ZnHgO2 [C2/c], -3% biaxial strain in the (001) plane by r2SCAN (remark: doubtful: the result may have an error that comes from the set-up or the analysis) → lattice strain perpendicular to the (001) planes 4.501 %
MgZnTe2 [P-4m2], under biaxial strain of -2.25% in the (001) plane by r2SCAN → lattice strain perpendicular to the (001) planes 2.540 %
Mg4SeTe3 [I-42m], under biaxial strain of -0.8% in the (001) plane by r2SCAN → lattice strain perpendicular to the (001) planes 1.058 %
CdZnSe2 [P-4m2], under biaxial strain of -2% in the (001) plane by r2SCAN → lattice strain perpendicular to the (001) planes 2.511 %
Pb2TiNbO6 [P4/mmm], +2% biaxial strain in the (001) plane by r2SCAN → lattice strain perpendicular to the (001) planes -1.358 %
Co2Ni3Ag [P4/mmm], under biaxial strain of -1.5% in the (001) plane by r2SCAN → lattice strain perpendicular to the (001) planes 1.926 %
Ga3AlN4 [I-42m], +1.2% biaxial strain in the (001) plane by r2SCAN → lattice strain perpendicular to the (001) planes -1.294 %
WOCl4 [I4], under biaxial strain of -1% in the (001) plane by r2SCAN+rVV10 → lattice strain perpendicular to the (001) planes 0.230 %
YZnSn2 [P4/nmm], under biaxial strain of +1% in the (001) plane by r2SCAN → lattice strain perpendicular to the (001) planes -0.901 %
Ir3In2Al [P4/mmm], under biaxial strain of +3.6% in the (001) plane by r2SCAN → lattice strain perpendicular to the (001) planes -4.496 %
Sc3AlN4 [I4/mmm], +1% biaxial strain in the (001) plane by HSE06 → lattice strain perpendicular to the (001) planes -0.612 %
Ta3Pd2 [I4/mmm], under biaxial strain of +2% in the (001) plane by r2SCAN → lattice strain perpendicular to the (001) planes -2.188 %
MnGa2Se4 [I-4], -2.4% biaxial strain in the (001) plane by HSE06 → lattice strain perpendicular to the (001) planes 2.519 %
stannite Cu2ZnGeS4, under biaxial strain of -0.5% in the (001) plane by HSE06 → lattice strain perpendicular to the (001) planes 0.589 %
Mg2SSe [I-42d], under biaxial strain of -3% in the (001) plane by r2SCAN → lattice strain perpendicular to the (001) planes 3.918 %
MoPt4 [I4/m], -1% biaxial strain in the (001) plane by r2SCAN → lattice strain perpendicular to the (001) planes 1.108 %
primitive-mixed CuAu Cu2ZnSnS4, under biaxial strain of -1.2% in the (001) plane by r2SCAN → lattice strain perpendicular to the (001) planes 1.469 %
CuHg2InSe4 [I-4], under biaxial strain of -0.5% in the (001) plane by r2SCAN → lattice strain perpendicular to the (001) planes 0.704 %
NiSn4 [I4/mmm], under biaxial strain of +2.4% in the (001) plane by r2SCAN → lattice strain perpendicular to the (001) planes -1.062 %
tetragonal zircon BiVO4, under biaxial strain of +0.8% in the (001) plane by r2SCAN → lattice strain perpendicular to the (001) planes -0.498 %
Ga2AlNP2 [I-4m2], under biaxial strain of -1.2% in the (001) plane by r2SCAN → lattice strain perpendicular to the (001) planes 1.144 %
In5PAs4 [I-4m2], under biaxial strain of +1.2% in the (001) plane by r2SCAN → lattice strain perpendicular to the (001) planes -1.325 %
Be2SnSiP4 [I-4], under biaxial strain of +2% in the (001) plane by r2SCAN → lattice strain perpendicular to the (001) planes -1.524 %
Cu2VS4 [P-42m], +1.6% biaxial strain in the (001) plane by r2SCAN+D3(BJ) → lattice strain perpendicular to the (001) planes -1.592 %
MgZnO2 [P4/nmm], under biaxial strain of -3% in the (001) plane by r2SCAN → lattice strain perpendicular to the (001) planes 3.060 %
RbCsMgBrCl3 [I4mm], under biaxial strain of +1% in the (001) plane by HSE06 → lattice strain perpendicular to the (001) planes -0.731 %
Ba2HfSe4 [I4/mmm], under biaxial strain of +1% in the (001) plane by HSE06 → lattice strain perpendicular to the (001) planes -0.559 %
MoCo [P4/mmm], under biaxial strain of -1% in the (001) plane by r2SCAN → lattice strain perpendicular to the (001) planes 0.821 %
CuAl2-type Ta2Ni, under biaxial strain of +1.5% in the (001) plane by r2SCAN → lattice strain perpendicular to the (001) planes -1.008 %
Sr3Al2O6 [I4/mmm], under biaxial strain of -0.8% in the (001) plane by r2SCAN → lattice strain perpendicular to the (001) planes 0.418 %
GaAlN2 [P4/nmm], under biaxial strain of -0.8% in the (001) plane by r2SCAN → lattice strain perpendicular to the (001) planes 0.702 %
SrCr2C2 [I4/mmm], under biaxial strain of +1% in the (001) plane by r2SCAN → lattice strain perpendicular to the (001) planes -0.681 %